Calculated properties

Task: estimate the DFT (r2SCAN) result for Hf6GaP2 in P-62m, hexagonal.
Answer: calculated Eg 0.00 eV

Task: estimate the DFT (r2SCAN) result for Cs2C2O4 in P21/c.
Answer: modulus of rigidity (G) 9.4 GPa, elastic modulus 24.8 GPa, lateral contraction ratio ν 0.32, ρ_calc 3.79 g/cc, bulk modulus (K) 23.5 GPa and AU 0.21